Simulation summary

Compound & Space group & Case & Theory & Remark & Result & measured \\
\hline
PtRh & R-3m & - & GGA-PBEsol & - & volume 14 A^3/atom & - \\
Ni$_{5}$Pt & P-3m1 & (10-10) slab, 4.4 Å film & r²SCAN & - & surface energy 2.2 J/m^2 & - \\
Ag$_{2}$Ga$_{4}$Sc$_{3}$ & C2/m & (0 0 1) slab, 21.8 Å film & HSE & doubtful: it includes the strain energy of another functional's geometry & surface energy 1.1 J/m^2 & - \\
Co$_{7}$Ge$_{6}$Hf$_{4}$ & Im-3m & Cd dopant on a Ge site (CdGe), 16.7% Cd & WC & - & N(E) within ~0.4 eV of E$_{F}$ 0.569 states/eV per atom & - \\
Fe$_{2}$MgSc$_{3}$ & P4/mmm & (1 0 1) slab, 11.9 Å film & r²SCAN & - & calculated energy band gap 0.0 eV & - \\
ordered Sr$_{0.25}$Ca$_{0.75}$Zn$_{2}$ & Cm & neutral N interstitial defect ($\mathrm{N_{i}}$), 36-atom cell & BEEF-vdW & - & N(E) within ~0.4 eV of E$_{F}$ 0.506 states/eV per atom & - \\
Pb2ZrTiO6 & R3m & Au substituting for Pb (site 2 of 2), 1 in 8 & TASK & - & cell spin magnetic moment 1 μ_B; maximum spin magnetic moment on a single atom 0.452 μ_B & - \\
ordered Cd$_{0.2}$Zn$_{0.8}$Se$_{0.8}$Te$_{0.2}$ & Cm & neutral Li interstitial defect ($\mathrm{Li_{i}}$), 30-atom cell, from the pure elements & SevenNet-l3i5 (machine-learned potential) & - & formation energy E$_{f}$ -1.0 eV & - \\
rhabdophane-type LaO$_{4}$P & - & - & r²SCAN & - & cell length a 7.239 Å; lattice constant c 6.463 Å & a = 7.1, c = 6.48 Å (hexagonal) \\
MgRbSb & P4/nmm & (1 0 0) slab, 12.1 Å film & HSEsol+SOC & - & electron affinity χ 2.5 eV & - \\
CuRh$_{3}$ & R-3m & (10-10) slab, 7.7 Å film & vdW-DF-C09 & - & N(E) within ~0.2 eV of E$_{F}$ 1.490 states/eV per atom & - \\
Bi$_{2}$PdSn$_{6}$ & P31m & neutral Bi interstitial ($\mathrm{Bi_{i}}$), 27-atom cell & GGA-PBEsol & - & N(E) within ~0.4 eV of E$_{F}$ 0.479 states/eV per atom & - \\